With r²SCAN, we obtain for Ru on Si's site in Si2CN4 in Aea2 a nearest-neighbour Ru–N distance, charge state +1 of 1.85 Å, a Ru displacement from the ideal lattice site, charge state +1 of 0.20 Å, a nearest-neighbour Ru–N distance, charge state 0 of 1.88 Å, a Ru displacement from the ideal lattice site, charge state 0 of 0.26 Å, a nearest-neighbour Ru–N distance, charge state -1 of 1.98 Å and a Ru displacement from the ideal lattice site, charge state -1 of 0.37 Å.